Calculated properties

DD-PBE0 on HSE06 geometries predicts that Ge on Zr's site next to Y on Zr's site in monoclinic ZrO2 (P21/c) (charge 0, spin 1/2, about C1 symmetry, nucleus: Zr with 7 O at 2.02 to 2.36 Å, 2.12 Å from the atom with the most spin) (remark: a lower, rearranged state exists; the isotropic part lacks core polarization) has a Zr-91 spin-dipolar hyperfine constant A_dip (A∥ = A_iso + 2A_dip) of -0.88 MHz.